1. Nb₃TeI₇ (P3m1, no. 156): r²SCAN+rVV10 electric field gradient V_zz at Nb -8.84 ×10²¹ V/m², Nb quadrupolar asymmetry parameter η_Q 0.00, magnitude of the Nb quadrupole coupling constant 68.4 MHz, max. NQR freq. (Nb) 11.4 MHz, electric field gradient V_zz at Te -4.72 ×10²¹ V/m², Te quadrupolar asymmetry parameter η_Q 0.00
2. Al₄NiY₂Si₂ (I4/mmm, no. 139): r2SCAN incompressibility 101 GPa
3. SnNi₆Si (P4/mmm, no. 123): r2SCAN electric field gradient V_zz at Sn 3.54 ×10²¹ V/m², Sn quadrupolar asymmetry parameter η_Q 0.00, electric field gradient V_zz at Si -0.62 ×10²¹ V/m², Si quadrupolar asymmetry parameter η_Q 0.00
4. C₁₃H₉ClN₂O₂ (P2₁, no. 4): r²SCAN+rVV10 calculated bandgap energy 2.1 eV
5. GaLa₄Ge₂ (I4̄2d, no. 122): r2SCAN average Bader volume of La 25.5 Å3, average Bader volume of Ga 34.7 Å3, average Bader volume of Ge 35.2 Å3
6. Ga₄In₃Zn₂ (C2/m, no. 12): r2SCAN Im ε_inter at ħω = 3 eV 7.1, Im ε_inter at ħω = 5 eV 1.7
7. BiIn₂Mg₃ (P4/mmm, no. 123): r2SCAN unscreened intraband plasma energy 8.31 eV, unscreened plasma energy (minimum over polarisation directions) 6.65 eV, ħω of the lowest plasmon 11.80 eV, LSPR quality factor −ε′/ε″ (λ = 633 nm) 0.57, α_s (opaque sample) 18 %, visible light transmittance of a 10 nm film 13 %
8. Tl2ZrI2Br4 (C2/m): r²SCAN+rVV10 shifted to the HSE06 gap refractive index extrapolated to infinite wavelength 2.24, high-frequency dielectric constant ε_∞ 5.03, index of refraction at 589 nm 2.39, long-wavelength refractive-index anisotropy 0.024, birefringence at 589 nm 0.044, ν_d 10